Calculated properties

The band of the Hf-N stretch of N bonded to two C and Hf (mixed with the rock of CH3 bonded to N; one mode per cell) at the reacting site before the step N-Hf(NH2)(NMe2)2* + NH3 → N-Hf(NH2)2(NMe2)* + HNMe2 (earlier: Hf(NMe2)4 binds at N-H and loses NMe2 as HNMe2, then NH3 replaces the grafted group's NMe2 with NH2, releasing HNMe2) on (0001) face of beta-Si$_3$N$_4$ carrying 6.0 NH$_2$ sites and 6.0 NH sites per nm² (cell area 1.5 nm²) was studied in DFT-PBEsol (remark: such values missed their lab check in r2SCAN+rVV10), where its harmonic frequency ω equals 512 cm⁻¹.

Within DFT-r2SCAN, an O atom (bonded to 3 Ga; 2.60 Å from the defect) at interstitial H (charge -1; as H on metal; nearest metals Ga at 1.6 Å, Ga at 2.5 Å, Zn at 2.6 Å, Ga at 2.9 Å and Ga at 3.1 Å) in a-GaZnO (Ga:Zn = 2:1) (remark: not checked against measurements; a learned potential made the glass; usually not the lowest form at this charge; without the cell's charged background, about 0.2 eV higher per unit of positive charge; with the core hole its sign may differ) is found to have an initial-state O 1s core-level binding energy shift relative to the O average in the defect-free film of -0.38 eV and an O 1s binding energy shift in the initial-state approximation, relative to the same atom without the defect of -0.76 eV.

the reaction Mo(CH2CHCH2)Cp(CO)2* → Mo(CH2CHCH2)Cp(CO)* + CO* on Mo(321) was studied in rev-vdW-DF2, where its Mo-C bond length in the transition state (breaking bond) equals 3.07 Å, its ν‡ (magnitude of the imaginary frequency, fixed slab) equals 139 cm⁻¹, its Q$_{ads}$^TS (Bader, net) equals -2.99 e and its ΔZPE‡ (forward) equals -0.02 eV.

Within RPBE, a single Cu adatom on Cu(100) with Sn in a quarter of its top layer (remark: not checked against measurements; the adatom is partly embedded, or the surface buckles under it; the added element's arrangement is assumed) is found to have an energy barrier for the exchange mechanism with a surface atom of 0.308 eV.

Within HSE06-D3(BJ)//r2SCAN+rVV10 with a ωB97M-V cluster correction, the etch step (*Ge)(*Si)Si(OH)2 + H2O(g) + H2O(g) → (*Ge)Si(OH)3 + *SiH + H2O(g) (H2O breaking the Si-Si back bond, with a second H2O as the proton's relay; once the site has reacted with 1 H2O) on (100)-oriented Si$_{0.5}$Ge$_{0.5}$ with a 2×1 surface whose dimer atoms each carry one H (reactive Si, pre-reaction bond lengths O 1.64, O 1.65, Si 2.36, Ge 2.41 Å, 2.36 Å bond broken, 1.22 nm² supercell) (remark: not checked against measurements; one random arrangement of the alloy) is found to have an energy change on co-adsorbing the two unreacted molecules (negative means bound) of -0.96 eV.

the gas-phase dissociative electron attachment e⁻ + NbF5(PMe3) → NbF5⁻ + PMe3 was studied in r2SCAN-D4//ωB97X-D3(BJ) (remark: not checked against measurements), where its 0 K thermochemical limit for the reaction equals -0.39 eV.

Within PBEsol on r2SCAN geometries, dissolved Be in W2C (P-31m) (rich limits set by the pure elements or spontaneous vacancies, ignoring other compounds) (remark: the same calculation in r2SCAN missed its lab check) is found to have an equilibrium E$_a$ for W-vacancy-assisted diffusion from the ground-state site, W-rich of 4.27 eV and a C-rich equilibrium activation enthalpy of diffusion via V_W, with its most stable site as the zero of energy of 4.16 eV.

Within a mean-field microkinetic model on r2SCAN+rVV10//rev-vdW-DF2 (worse than guessing on published processes), thermal ALD of NiSi on Ni/Si-terminated NiSi(010) (axes b < a < c) from Ni(tmeda)Cl2, then SiH4, then H2 (doses: 10 Pa for 2 s then 100 Pa for 10 s then 100 Pa for 10 s, with 5 s purges, tmeda: tetramethylethylenediamine) (remark: this model missed its lab check; growth from the precursor alone may be false; the model has no sink for the precursor's carbon, so any that stays limits growth; some by-products' volatility is assumed; the precursor may be bound too weakly, as this method favours another spin; saturation is unsure, as dense layers rebuild the surface; self-limited growth, off the film's composition; the amount may depend on the film's assumed reach) is found to have a net Ni gain per ALD cycle at a substrate temperature of 300 °C of 13 atoms/nm², a net Si gain per ALD cycle at a substrate temperature of 300 °C of 25 atoms/nm², a net Ni gain per ALD cycle at a substrate temperature of 400 °C of 20 atoms/nm² and a net Si gain per ALD cycle at a substrate temperature of 400 °C of 39 atoms/nm².

Interstitial Ta (Ta$_\text{i}$) in α-Al$_2$O$_3$ (charge -1, spin 1, about C1 symmetry, nucleus: Al with 6 O at 1.82 to 1.98 Å, 5.03 Å from the atom with the most spin) was studied in DD-PBE0 on HSE06 geometries (remark: this charge is never the stable one; the ground state is unsure), where its ²⁷Al quadrupolar coupling constant equals -4.22 MHz and its ∫(ρ↑ − ρ↓) dV over the atom's Voronoi cell equals 0.004 electrons.

Within DFT-PBEsol, polar orthorhombic (Pca21) ZrO2 with Si on 3.12% of the cation sites and Sn on 3.12% of the cation sites (stress-free, one quasi-random Zr30SiSnO64 cell, uniform polarization reversal with the polar and spacer layers swapping roles) (remark: the same calculation in r2SCAN+rVV10 missed its lab check; real films switch at far lower fields) is found to have an E$_c$ (intrinsic, max. path slope, forward) of 7.2 MV/cm and an intrinsic E$_c$ from the steepest slope of the path (backward) of 5.5 MV/cm.

An O atom (bonded to 2 In and 2 Zn; 2.90 Å from the defect) at interstitial H (charge +1; as a hydroxyl; nearest metals Zn at 2.2 Å, In at 2.5 Å, Zn at 2.5 Å, In at 2.5 Å and In at 2.6 Å) in amorphous In-Ga-Zn oxide (In:Ga:Zn = 5:1:6) was studied in LAK on r2SCAN geometries (remark: such values missed their lab check; a learned potential made the glass), where its oxygen-17 quadrupolar coupling C_Q equals 1.94 MHz.

Al(CH$_3$)$_2$Cl(ads) → Al(CH$_3$)$_2$(ads) + Cl(ads) on Al$_3$Ta(110) (Al termination, C precoverage 8.6 nm⁻²) (surface cell area 1.4 nm²) was studied in harmonic transition-state theory on rev-vdW-DF2 (remark: this method missed its lab check on clean surfaces' barriers; the surface itself rearranges; the layer rearranges into a higher form than its reference, and a lower one may exist; the layer rearranges into a lower form than its reference; the layer has a lower arrangement that the search missed; may include a further rebuilding of the surface; further bonds break past the saddle), where its log10 of the reverse rate constant in s⁻¹ at 300 °C, per site at unit coverages equals 3.7.

CaTiO$_3$ (perovskite, 8 f.u. cell, 1 Nd in place of Ca, 1 Al in place of Ti) (single stress-free SQS cell, P1, axes a$_{pc}$ ≤ b$_{pc}$ ≤ c$_{pc}$) was studied in DFT-PBEsol (remark: the same calculation in r2SCAN+rVV10 missed its lab check; the perovskite cell's tilts and polarity may come from its cation order; the cell is polar, so this may be a frozen ferroelectric's response), where its frequency of the a-polarised soft phonon equals 59 cm⁻¹, its wavenumber of the soft transverse optical phonon polarised along b equals 59 cm⁻¹, its soft-mode frequency (E ∥ c) equals 115 cm⁻¹, its soft-mode share of the a-axis lattice permittivity equals 0.25, its b-axis soft-mode contribution normalized to the b-axis ionic dielectric constant equals 0.41 and its fraction of the c-axis ionic permittivity due to the soft mode equals 0.44.

Ir(EtCp)(CO)2 + OH → Ir(cyclo[C(CH$_2$CH$_2$)CHCHCHCH])(CO)$_2$ + H$_2$O (gas-phase abstraction) was studied in PBE0-D3(BJ)//ωB97X-D3(BJ) (remark: the same calculation in ωB97M-V missed its lab check on transition metals' reaction enthalpies), where its enthalpy of reaction at 298 K equals -68.6 kJ mol⁻¹.

Ce-doped α-Ga$_2$O$_3$ (space group R-3c), 1.56% Ce on the Ga sublattice, 6.5×10²⁰ cm⁻³ (periodic array of neutral dopants, at the undoped r2SCAN lattice, site symmetry 3) was studied in DFT-r2SCAN (remark: not checked against measurements), where its avg. NN bond length at the Ce atom equals 2.312 Å, its shortest distance from Ce to an atom in its first coordination shell equals 2.168 Å, its longest Ce nearest-neighbor bond length equals 2.455 Å, its distance of Ce from the ideal lattice position equals 0.43 Å, its magnetic moment per impurity atom equals 0.88 μ_B and its mean undoped-host bond length at the substitution site equals 1.999 Å.

Within DFT-r2SCAN, a complex of a Si substitutional on Ga and the N self-interstitial (Si$_\text{Ga}$–N$_\text{i}$) in wurtzite GaN (P6$_3$mc, No. 186) (charge +1, Cs symmetry, local vibrational mode: the 9th highest of 11, in a phonon gap) (remark: its lab check passed, but had no case like this) is found to have a harmonic frequency ω of 399 cm⁻¹, a harmonic wavenumber after ¹⁴N → ¹⁵N isotopic substitution at the defect N atom of 399 cm⁻¹ and a harmonic vibrational frequency with silicon-30 substituted for the defect's silicon-28 atom of 394 cm⁻¹.